DFT results

Crystal & Symmetry & Method & Result \\
\hline
zirconium tantalum phosphide (ZrTaP) & Pnma, orthorhombic & r²SCAN & D(E$_F$) with spin-orbit interaction 0.42 per eV per atom; cohesive energy E$_c$ including the spin-orbit interaction 6.63 eV per atom \\
Fe$_2$TeS$_3$ & Pm, monoclinic & r²SCAN & D(E$_F$) with spin-orbit interaction 0.40 per eV per atom \\
Ba-Au-In compound Ba$_3$Au$_2$In & P4/mmm, tetragonal & r²SCAN & D(E$_F$) with spin-orbit interaction 0.76 per eV per atom \\
Pd-Pt-Ag compound Pd$_4$Pt$_2$Ag & R$\bar{3}$m, rhombohedral & r²SCAN & D(E$_F$) with spin-orbit interaction 1.51 per eV per atom \\